DFT results

Calculations on Pd$_8$Si (space group No. 139) with r²SCAN yield a V/N of 14.5 Å^3/atom.
With r²SCAN, we obtain for ThNi$_2$P$_2$ (space group No. 129) a V/N of 15.1 Å^3/atom.
With r²SCAN, we obtain for GdMgCuAs2 (space group P3m1) a V/N of 20.8 Å^3/atom.
With r²SCAN, we obtain for La2FeCoGe2C (space group Cm) a V/N of 18.8 Å^3/atom.